crystal	space group	theory	root-mean-square displacement of Ga along one axis at 0 K [angstrom]	root-mean-square displacement of Nb along one axis at 0 K [angstrom]	root-mean-square displacement of O along one axis at 0 K [angstrom]
NbGaO4	Pnc2, no. 30	DFT (r2SCAN)	0.038	0.032	0.053